Calculated properties

zinc-blende InP, silicon–beryllium complex (Si_{In}–Be_{In}), charge 0, atom: P with 1 Si at 2.31 Å, 1 Be at 2.37 Å and 2 In at 2.62 Å, 2.3 Å from the defect | r2SCAN ΔSCF (remark: such values missed their lab check, which had only other elements; one k-point can split like atoms by about 0.3 eV) | P 2p core-level binding energy shift from the defect-free crystal: 0.34 eV | initial-state component of the phosphorus 2p XPS chemical shift, referenced to the defect-free host: 0.27 eV | core-hole screening component of the phosphorus 2p XPS chemical shift vs. the defect-free crystal: 0.07 eV